At the r²SCAN level, monoclinic VZn$_4$Li$_3$O$_8$ [#12] shows a magnetic moment of 0.00 μ_B/atom.

At the GGA-PBE level, monoclinic CoFeB$_2$ [#11] shows a magnetic moment of 0.27 μ_B/atom.

In the lab, SrRuO3 (perovskite) shows a saturation moment per atom of 0.32 μB (approximate, ground state). According to GGA-PBE, cubic SrRuO3 [Pm-3m] has a magnetic moment of 0.34 μ_B/atom.

According to GGA-PBEsol, Cu6MnO8 [R-3m] has a magnetic moment of 0.19 μ_B/atom.